Simulation summary

Q: What does r²SCAN+rVV10 give for a surface Zn atom (bonded to H and 3 O; 0.1 Å above the adsorbate-free surface's top heavy atom) beside reacted Si2H6 (split into H4Si2 (on O and Zn) and 2 × H (on Zn)) on bare wurtzite ZnO(10-10) (coverage 0.75 per nm²) (remark: other products may be lower)?
A: The internuclear distance of the zinc-hydrogen bond is 1.66 Å, the d_min(Zn–O) is 1.94 Å and the longest Zn–O bond length is 2.15 Å.